Simulation summary

We ran HSE06 on Pb4Te2SSe [Pmmm] (remark: doubtful: it includes the strain energy of another functional's geometry) and found that its energy of mixing from Pb4S3Se and Pb4Te3Se in the Pmmm structure is 49.31 meV/atom.
We ran LDA (VWN) on Pb4TeS2Se [Pmmm] (remark: doubtful: it includes the strain energy of another functional's geometry) and found that its energy of mixing from Pb4S3Se and Pb4Te3Se in the Pmmm structure is 43.55 meV/atom.